Calculated properties

Task: estimate the r2SCAN+rVV10 result for the band of the Si-O stretch of OH bonded to Si (the lower in wavenumber of 2 such; one mode per cell) at the reacting site after the step O-H* + O-MoOCl3* → (O)2MoOCl2* + HCl (earlier: MoOCl4 binds at O-H and loses Cl as HCl) on a-SiO2 with 4.1 surface OH sites per nm² (A_cell = 1.5 nm²) (remark: such values missed their lab check in r2SCAN+rVV10; one small patch, and a learned potential made the glass; the product may have lower forms).
Answer: harmonic wavenumber 924 cm-1 and harmonic wavenumber with D in place of H 921 cm-1

Task: estimate the GGA-PBEsol result for the band of the Hf-O stretch of O bonded to two Hf and Ru (mixed with the skeletal bend at Hf bonded to six O; one mode per cell) at the reacting site after the step O-H* + Ru(EtCp)(dmpd) → O-Ru(EtCp)* + Hdmpd (dmpd = 2,4-dimethylpentadienyl) on hydroxylated (-111) surface of monoclinic HfO2 with 2.3 terminal OH/nm² and 2.3 bridging OH/nm² (A_cell = 1.3 nm²) (remark: such values missed their lab check in r2SCAN+rVV10; the product may have lower forms; less sure, as it couples to atoms that were held).
Answer: harmonic wavenumber 641 cm-1

Q: What does r2SCAN+rVV10 give for the band of the antisymmetric C-H stretch of CH2 bonded to C and three Ru (one mode per cell) at the reacting site before the step Et* → CH2=CH2* + H* (earlier: Et is adsorbed alone) on bare Ru(0001) (1.0 nm² cell) (remark: such values missed their lab check in r2SCAN+rVV10)?
A: The harmonic wavenumber is 2424 cm-1 and the harmonic wavenumber with D in place of H is 1789 cm-1.

Task: estimate the rev-vdW-DF2 result for the band of the Hf-O stretch of O bonded to two Al and Hf (mixed with the Al-O stretch of O bonded to two Al and Hf; one mode per cell) at the reacting site before the step O-H* + O-HfCl3* → (O)2HfCl2* + HCl (earlier: HfCl4 binds at O-H and loses Cl as HCl) on hydroxylated α-Al2O3(0001), with 15.3 bridging OH per nm² (1.4 nm² cell) (remark: such values missed their lab check in r2SCAN+rVV10).
Answer: harmonic wavenumber 734 cm-1

Q: What does r2SCAN+rVV10 give for the band of the antisymmetric N-H stretch of hydrogen-bonded NH2 bonded to Si (one mode per cell) at the reacting site before the step N-H* + HfCl4 → N-HfCl3* + HCl on amorphous Si3N4 at surface coverages of 4.3 nm⁻² for NH2 and 4.3 nm⁻² for NH (A_cell = 1.2 nm²) (remark: such values missed their lab check in r2SCAN+rVV10; one small patch, and a learned potential made the glass)?
A: The harmonic wavenumber is 3643 cm-1 and the harmonic wavenumber with D in place of H is 2690 cm-1.

Task: estimate the RPBE at r2SCAN's lattice result for the N–N complex (NO–NO) in rock-salt magnesia (charge +4, C2v symmetry, local vibrational mode: the only one, mainly a stretch of N-N) (remark: its lab check passed, but had no case like this).
Answer: harmonic wavenumber 2005 cm-1

Task: estimate the GGA-PBEsol result for the band of the C-H stretch of CH bonded to two C and two Ta (4 modes per cell) at the reacting site after the step RuCp2 → Ru(C5H5)* + C5H5* on pristine Ta(110) (A_cell = 1.2 nm²) (remark: such values missed their lab check in r2SCAN+rVV10; the product may have lower forms).
Answer: harmonic wavenumber (intensity-weighted mean) 2985 cm-1

Task: estimate the r²SCAN result for the Li–Si complex (LiZn–SiZn) in wurtzite zinc(II) oxide (P63mc, no. 186) (charge +1, Cs symmetry, local vibrational mode: the 2nd highest of 8 found about its light atoms, mainly a stretch of O-Si) (remark: its lab check passed, but had no case like this; further local modes may be missing).
Answer: harmonic wavenumber 822 cm-1, harmonic wavenumber (³⁰Si in place of ²⁸Si at the defect's Si) 810 cm-1 and harmonic wavenumber (¹⁸O in place of ¹⁶O at an O 1.66 Å from the defect's Si) 808 cm-1

Task: estimate the r2SCAN+rVV10 result for the band of the symmetric C-H stretch of CH3 bonded to Si (3 modes per cell) at the reacting site after the step SiMe3(NMe2) → SiMe3* + NMe2* on pristine Cu(110) (A_cell = 1.1 nm²) (remark: such values missed their lab check in r2SCAN+rVV10; the product may have lower forms).
Answer: harmonic wavenumber (intensity-weighted mean) 2979 cm-1, anharmonic wavenumber (Morse estimate) 2849 cm-1 and harmonic wavenumber with D in place of H 2140 cm-1

Task: estimate the r²SCAN result for the As–B complex (AsN–BGa) in wurtzite gallium(III) nitride (charge 0, Cs symmetry, local vibrational mode: the 3rd highest of 5, in a phonon gap) (remark: its lab check passed, but had no case like this).
Answer: harmonic wavenumber 450 cm-1 and harmonic wavenumber (¹⁰B in place of ¹¹B at the defect's B) 455 cm-1

Q: What does PBEsol at r2SCAN's lattice give for Al on Y's site next to a vacancy of O in cubic Y2O3 (Ia-3) (charge +2, C1 symmetry, local vibrational mode: the 2nd highest of 3, mostly of atoms other than the defect's Al) (remark: its lab check passed, but had no case like this; the structure may be metastable in r2SCAN; may lie within the host's longitudinal optical band)?
A: The harmonic wavenumber is 624 cm-1.

Task: estimate the r2SCAN+rVV10 result for the band of the umbrella of CH3 bonded to In (2 modes per cell) at the reacting site after the step InMe3 → InMe2* + Me* on pristine Rh(111) (A_cell = 1.0 nm²) (remark: such values missed their lab check in r2SCAN+rVV10; the product may have lower forms).
Answer: harmonic wavenumber (intensity-weighted mean) 1120 cm-1 and harmonic wavenumber with D in place of H 861 cm-1